Calculated properties

When the reaction Ta-O + HF → Ta-F + H-O of one molecule with one Ta-O bond in amorphous Ta2O5 (at one 2.01 Å bond picked for a low transition state, with the attacked Ta bonded to 5 O, and the leaving O to 3 Ta at angles of 100° and 141° to the bond, in the product) is calculated with r2SCAN+rVV10 (remark: a learned potential made the glass; the attacked bond doesn't fully break), the QTAIM charge of the attacked Ta center is 3.01 e, the QTAIM charge of the leaving O atom is -1.33 e, the atoms-in-molecules (AIM) net charge of the molecule's fluorine is -0.69 e and the Bader effective charge of the H atom that undergoes transfer is 0.67 e.